Calculated properties

## dried amorphous SiO₂ with 1.4 × 10¹⁴ free OH/cm² and strained, exposed surface Si, reaction SiMe3(NMe2) → SiMe3* + NMe2* (opening one of the surface's Si-O bonds; SiMe3(NMe2) = (dimethylamino)trimethylsilane), 1.45 nm² cell, gas at 10 Pa
transition-state theory on HSE06-D3(BJ)//r²SCAN+rVV10 results
remark: r2SCAN+rVV10 missed its lab check on sticking probabilities; a lower path may exist; an unconfirmed saddle; one patch of a glass that a learned potential made; the slab has a lower form; with estimated vibrations
Arrhenius Ea of the reaction from the adsorbed state at 250 °C: 0.90 eV
log10[k(250 °C)/s⁻¹] for the adsorbed precursor state reacting: 6.1
decadic logarithm of the reverse reaction rate constant, k in s⁻¹, at 250 °C: -14.4
log10 of the reaction probability at 250 °C: 0.0

## OH-terminated amorphous Al₂O₃ (7.2 OH nm⁻²), reaction O-H* + AsH3 → O-AsH2* + H2, 1.11 nm² cell, gas at 10 Pa
transition-state theory on r²SCAN+rVV10 results
remark: this method missed its lab check on sticking probabilities; a lower path may exist; one patch of a glass that a learned potential made; the slab has a lower form
Arrhenius Ea of the reaction from the adsorbed state at 250 °C: 1.82 eV
base-10 logarithm of the Arrhenius A factor for reaction from the adsorbed precursor state in s⁻¹ at 250 °C: 11.1
log10[k(250 °C)/s⁻¹] for the adsorbed precursor state reacting: -6.4
log10 of the reaction probability at 250 °C: -18.7

## bare Mo(110), reaction [CH2O]* + Mo(NtBu)2(NMe2)2 → NMe2* + [CH2O]Mo(NtBu)2(NMe2)* (Mo(NtBu)2(NMe2)2 = bis(tert-butylimido)bis(dimethylamido)molybdenum) at a full inhibitor layer of trimethoxy(propyl)silane (bound by Si(nPr)(OMe)3 → SiC5H13O2* + CH2O* + ½ H2; 2.0 per nm²), less one molecule per cell,, 1.54 nm² cell, gas at 10 Pa
transition-state theory on r²SCAN+rVV10 results
remark: not checked against measurements; with estimated vibrations
Arrhenius Ea of the reaction from the adsorbed state at 250 °C: 0.77 eV
base-10 logarithm of the Arrhenius A factor for reaction from the adsorbed precursor state in s⁻¹ at 250 °C: 9.5
log10[k(250 °C)/s⁻¹] for the adsorbed precursor state reacting: 2.1
decadic logarithm of the reverse reaction rate constant, k in s⁻¹, at 250 °C: 4.3
log10 of the forward rate per site in s⁻¹ at 250 °C, ignoring the reverse reaction: -2.8

## amorphous Si₃N₄ film surface with NH₂ and NH site densities of 4.3 and 4.3 nm⁻², respectively, reaction N-H* + Hf(OiPr)4 → N-Hf(OiPr)3* + iPrOH (Hf(OiPr)4 = tetraisopropoxohafnium), 2.33 nm² cell, gas at 10 Pa
transition-state theory on r²SCAN+rVV10 results
remark: this method missed its lab check on sticking probabilities; its edge-sharing tetrahedra may be unusually reactive; one patch of a glass that a learned potential made; the slab has a lower form
Arrhenius Ea of the reaction from the adsorbed state at 250 °C: 0.78 eV
base-10 logarithm of the Arrhenius A factor for reaction from the adsorbed precursor state in s⁻¹ at 250 °C: 13.4
log10[k(250 °C)/s⁻¹] for the adsorbed precursor state reacting: 5.8
decadic logarithm of the reverse reaction rate constant, k in s⁻¹, at 250 °C: 12.6
log10 of the reaction probability at 250 °C: 0.0

## bare tungsten(110), reaction MoCp2H2 → MoH(C5H5)2* + H* (MoCp2H2 = bis(cyclopentadienyl)dihydridomolybdenum), 1.13 nm² cell, gas at 10 Pa
transition-state theory on rev-vdW-DF2//r²SCAN+rVV10 results
remark: this method missed its lab check on sticking probabilities; the adsorbed molecule has a nearly broken bond
Arrhenius Ea of the reaction from the adsorbed state at 250 °C: 0.36 eV
log10[k(250 °C)/s⁻¹] for the adsorbed precursor state reacting: 10.2

## bare ruthenium(0001), reaction MoO2Cl2 → MoO2Cl* + Cl* at a full inhibitor layer of (dimethylamino)trimethylsilane (bound by SiMe3(NMe2) → SiC5H14N* + ½ H2; 1.9 per nm²), 1.57 nm² cell, gas at 10 Pa
transition-state theory on rev-vdW-DF2//r²SCAN+rVV10 results
remark: not checked against measurements; a lower path may exist; from a constrained structure, not a true saddle; the inhibitors move aside, over an unknown barrier; the rate leaves out the wait in a deeper state, so may be far too fast; the top may be a constrained point on the way into the layer; with estimated vibrations
Arrhenius Ea of the reaction from the adsorbed state at 400 °C: 0.41 eV
log10[k(400 °C)/s⁻¹] for the adsorbed precursor state reacting: 10.0
decadic logarithm of the reverse reaction rate constant, k in s⁻¹, at 400 °C: -3.4
log10 of the reaction probability at 400 °C: -2.8

## amorphous HfO2 with 6.7 OH per nm², reaction MoF6 → MoF5* + F* (with one of the surface's O pulled off it and onto the Mo in the product's settled form), 1.19 nm² cell, gas at 10 Pa
transition-state theory on HSE06-D3(BJ)//r²SCAN+rVV10 results
remark: r2SCAN+rVV10 missed its lab check on sticking probabilities; a higher saddle may lie on the way; includes a rearrangement of the surface; one patch of a glass that a learned potential made; other bonds change too
Arrhenius Ea of the reaction from the adsorbed state at 250 °C: 0.35 eV
log10[k(250 °C)/s⁻¹] for the adsorbed precursor state reacting: 8.9